Computed values

## gas-phase dissociation BMe2(tBu)⁺ → BMe(tBu) + CH3⁺
ωB97M-V//ωB97X-D3(BJ) results
remark: not checked against measurements
D(0 K): 5.52 eV

## thermal ALD of HfSi on Si-terminated HfSi(210) (axes b < c < a) from HfCpCl3, then SiH4, then H2, doses: 10 Pa for 2 s then 100 Pa for 10 s then 100 Pa for 10 s, with 5 s purges
a mean-field microkinetic model on r2SCAN+rVV10//rev-vdW-DF2 (worse than guessing on published processes) results
remark: this model missed its lab check; the model has no sink for the precursor's carbon, so any that stays limits growth; no growth of HfSi, with solid SiC favoured; that may be false, as this functional puts deposition too far uphill
net Hf gain per ALD cycle at a substrate temperature of 400 °C: 0.00 atoms/nm²
net Si gain per ALD cycle at a substrate temperature of 400 °C: 0.00 atoms/nm²

## rutile (titania), Ir_Ti center, charge +1, spin 1, about D2h symmetry, nucleus: Ir with 6 O at 1.91 to 1.97 Å, part of the defect and with the most spin
HSE06 results
spin density integrated over the atom's Voronoi cell: 1.179 electrons
s-projected spin magnetization within the atom's PAW sphere: 0.066 electrons
integrated p spin density inside the atomic PAW sphere: 0.007 electrons
integrated d spin density inside the atomic PAW sphere: 1.198 electrons

## InGaZnO4 (IGZO) [P2/m, no. 10], (V_In + Sn_Ga) complex, ordered cation arrangement, at the In site with 6 O nearest neighbours, mean distance 2.19 Å, net magnetization 2 μB in charge state 0 and 1 μB in charge state -1
HSE06 + one-dimensional multiphonon theory results
remark: one charge is never the lowest (negative U); the same atoms are lower as another defect; the carrier changes its orbital on the way; from an extrapolated curve; such values missed their lab check badly, and real capture can be far faster
electron capture cross-section σn at 300 K via direct multiphonon emission, defect charge q = 0 before capture: 1.4e-17 cm²
electron capture cross-section σn at 150 K via direct multiphonon emission, defect charge q = 0 before capture: 5.6e-18 cm²
electron capture cross-section σn at 450 K via direct multiphonon emission, defect charge q = 0 before capture: 2.5e-17 cm²
electron capture coefficient Cn at 300 K by direct multiphonon capture, initial charge state 0: 3.2e-10 cm³/s
activation energy of the electron capture cross-section near 300 K, charge state 0: 0.04 eV

## amorphous Al2O3 on β-Ga2O3(-201), added F atom (bonded to 3 Al at 1.77 to 1.95 Å; 0.5 Å into the amorphous Al2O3 from the interface) at an O vacancy with added 2 F (charge 0; 0.9 Å into the amorphous Al2O3 from the interface) in a stack
HSE06 results
remark: one small model of the interface; the glass has partly ordered
ground-state F partial charge from intrinsic atomic orbitals: -0.46 e

## pristine W(110) after an uptake of 7.1 Cl atoms nm⁻², recoil ejection of WCl from the surface, WCl with its shared ligands kicked outward normal to the surface, its W bonded to 10 surface W and 1 surface Cl atoms, its Cl atoms making 2 bonds to surface W, W 1.93 Å under the uppermost atom, 0.85 nm², 0 K
r²SCAN results
mean partial charge from Bader analysis on the chlorine attached to it before momentum transfer: -0.58 e
mean partial charge from Bader analysis on the tungsten attached to it before momentum transfer: 0.16 e

## SiHCl3* → SiHCl2* + Cl* on CoSi(100) (Co/Si-terminated) with 2.6 nm⁻² of preadsorbed acetylacetonate, 1.56 nm² cell, acac: acetylacetonate
rev-vdW-DF2 results
remark: not checked against measurements
reaction energy E_rxn, non-interacting separate adsorbates: -0.70 eV

## interstitial H near the orthorhombic Hf0.5Zr0.5O2(100)/amorphous Al2O3 interface, 5.4 Å deep in the amorphous Al2O3 measured from interface #2, number of bonds: 1 to O for charge +1 e, 2 to Al for charge -1 e
HISS results
remark: one site in one model; its depth differs with its charge; the same calculation in HSE06 missed its lab check
effective correlation energy U_eff at charge state 0: -3.41 eV

## monoclinic HfO2 [P21/c], In on Hf's site next to Nb on Hf's site, charge 0, atom: In with 7 O at 2.09 to 2.35 Å, part of the defect
r²SCAN results
In Bader charge q (ground state): 2.02 e

## α-cristobalite SiO2(101) surface with 4.9 single silanol groups per nm², band of the bend of OH bonded to Si (mixed with the Si-O stretch of OH bonded to Si; one mode per cell) at the reacting site before the step O-HfCl3* + H2Se → O-HfCl2(SeH)* + HCl (earlier: HfCl4 binds at O-H and loses Cl as HCl), 1.6 nm² surface cell
r2SCAN+rVV10 results
remark: not checked against measurements
IIR per cell (E ⊥ surface): 49 km/mol

## diamond-cubic germanium, Hf_Ge center, neutral charge state, relaxed off-site Hf, interstitial-vacancy-like configuration
r2SCAN + T-matrix results
remark: not checked against measurements; rough, as its electronic state depends on the k-points
frequency of the lowest phonon-scattering resonance, sharp or broad, determined from scattering phase shifts: 1.2 THz

## bare TiC(100), ordered monolayer of the carboxylic acid C7H6O2 (R-COOH → RCOO* + ½ H2, R = phenyl), 3.57 molecules per nm², 1 per cell
optB88-vdW on rev-vdW-DF2 geometries results
remark: not checked against measurements; noisy by about 0.05 eV
substrate work function before coating: 4.70 eV

## aqueous-phase oxidation of SiHF-Si at its Si-Si bond (edge site, H-passivated Si10 cluster, (100) model) by H2O2 with NH3, 3 extra waters included explicitly, relative to the preassociated etchant at 1 M, multistep oxidation path
ωB97M-V/C-PCM//B3LYP-D4 results
remark: this method missed its lab check; in ωB97M-V/SMD it lies below a neighboring minimum, so is no barrier from that side
ΔG_TS1 referenced to the separate reactants (Si–O bond making and H transfer, T = 25 °C): 30.4 kJ mol⁻¹

## Ru(0001), with a full layer of H in fcc hollows, C atom (in C12H33HfN4, which has no bond to the surface; bonded to 2 H, N and C; C-N 1.46 Å, C-C 1.51 Å) of reacted Hf(NEtMe)4 (turned into C12H33HfN4 (with H from the slab, with no bond to the surface)), coverage 0.63 per nm²
RPBE ΔSCF on r2SCAN+rVV10 geometries results
remark: its lab check passed, but had no case like this; other products may be lower; the hole is probably overscreened in this small cell
BE(C 1s) relative to the Fermi edge with single-line experimental calibration: 286.02 eV

## the gas-phase oxidative addition RhCl3 + CH3CH2I → Rh(C2H5)Cl3I
CCSD(T)//ωB97X-D3(BJ) results
remark: the same calculation in ωB97M-V missed its lab check on transition metals' reaction enthalpies; a ground state's spin is unsure; a large T1 diagnostic; a species has a lower, rearranged form
ΔH of reaction at 298 K: -48.0 kJ mol⁻¹

## fluorine-terminated silicon (100) in the 2×1 reconstruction (one F at each end of every dimer), one impact of a neutral 25 eV F atom, normal incidence, aimed 0.1 Å from the highest Si atom, on a line passing 0.59 Å from an F 1.5 Å above the top and 0.10 Å from an Si at the top, slab at 0 K
r2SCAN molecular dynamics results
remark: not checked against measurements; one trajectory, not a mean
relaxed F depth below the highest host atom (negative above), for the F that stays: -0.9 Å
broken-bond count in the slab among the atoms that remain, after relaxation: 1
number of bonds created between the surviving slab atoms after relaxation: 0.00